amorphous InGaZnO4 cooled from the melt at 3 K/ps, Ga atom (bonded to 4 O; 2.97 Å from the defect) at an O vacancy holding one H (charge +1; as H on metal; the missing O was bonded to 2 In and 1 Zn; nearest metals Zn at 2.1 Å, In at 2.1 Å, In at 2.1 Å, Ga at 3.0 Å and Zn at 3.5 Å)
functional: DFT-r2SCAN
remark: such values missed their lab check; a learned potential made the glass; the sign means little, as η is near 1
⁷¹Ga QCC (C_Q): -18.6 MHz
asymmetry parameter of the nuclear quadrupole interaction: 0.90